Calculated properties

When intermetallic WMoNi2 in Pm, #6 is calculated with PBEsol, the isotropic aggregate VP is 5.470 km/s, the isotropic aggregate VS is 2.531 km/s and the Debye temperature from elastic constants is 362.6 K.